Relaxed structures from a DFT study of the reaction MoO2I2* → MoO2I* + I* on Mo(321) precovered with 7.2 CO per nm²

They can include metastable forms and reference structures, such as a clean host or a free molecule. Learned potentials proposed many of the starting structures, and made any amorphous part.

A slab (C8Mo66O8), relaxed in rev-vdW-DF2 with the first 30 atoms held:
82
Lattice="9.9571 0 0 -1.9914 11.1768 0 0 0 25" pbc="T T F"
Mo 0 0 6
Mo 7.966 1.863 6
Mo 5.974 3.726 6
Mo 3.983 5.588 6
Mo 1.991 7.451 6
Mo 0 9.314 6
Mo 2.987 0.532 6.841
Mo 0.996 2.395 6.841
Mo 8.961 4.258 6.841
Mo 6.97 6.121 6.841
Mo 4.978 7.983 6.841
Mo 2.987 9.846 6.841
Mo 5.974 1.065 7.683
Mo 3.983 2.927 7.683
Mo 1.991 4.79 7.683
Mo 0 6.653 7.683
Mo 7.966 8.516 7.683
Mo 5.974 10.379 7.683
Mo 8.961 1.597 8.525
Mo 6.97 3.46 8.525
Mo 4.978 5.322 8.525
Mo 2.987 7.185 8.525
Mo 0.996 9.048 8.525
Mo -0.996 10.911 8.525
Mo 3.983 0.266 9.366
Mo 1.991 2.129 9.366
Mo 0 3.992 9.366
Mo 7.966 5.854 9.366
Mo 5.974 7.717 9.366
Mo 3.983 9.58 9.366
Mo 4.95 2.658 10.142
Mo 6.976 0.795 10.154
Mo 2.986 4.517 10.205
Mo 1.003 6.395 10.234
Mo -0.971 8.237 10.216
Mo 6.979 10.1 10.216
Mo 8.011 3.182 10.966
Mo 6.014 5.041 11.041
Mo 0.019 1.308 11.057
Mo 4.009 6.908 11.07
Mo 2.018 8.783 11.13
Mo 0.028 10.663 11.123
Mo 5.008 0.027 11.905
Mo 3.016 1.881 11.909
Mo 1.013 3.675 11.915
Mo -0.97 5.548 11.931
Mo 6.986 7.425 11.867
Mo 4.988 9.304 11.868
Mo 6.003 2.404 12.563
Mo 7.966 0.504 12.665
Mo 2.064 5.982 12.731
Mo 3.994 4.215 12.76
Mo 0.05 7.974 12.797
Mo 8.065 9.752 12.756
Mo 6.95 4.814 13.501
Mo 4.987 6.56 13.462
Mo 0.721 0.931 13.649
Mo 2.979 8.456 13.58
Mo 8.824 2.979 13.66
Mo 1.287 10.689 13.747
Mo 1.901 3.354 14.221
Mo 7.945 7.122 14.278
Mo 5.901 9.01 14.286
C 7.043 2.098 14.383
C 1.442 7.254 14.415
C 7.089 10.952 14.402
Mo 4.492 2.006 14.526
Mo 4.164 11.075 14.463
Mo 0.016 5.594 14.584
C 2.566 1.305 14.711
C -0.558 3.643 15.429
C 2.291 10.112 15.355
O 6.362 1.777 15.526
O 6.261 10.739 15.454
O 1.596 1.636 15.567
O 1.157 6.909 15.645
C 5.066 7.719 15.608
C 8.338 8.349 15.887
O 3.049 10.078 16.311
O -0.269 4.284 16.429
O 4.638 7.047 16.472
O -1.319 9.012 16.783
